DFT results

PW91 gives Sr$_{3}$NAs [Pnma] (using the Ca$_{3}$NAs cell parameters) a calculated band gap of 0.30 eV.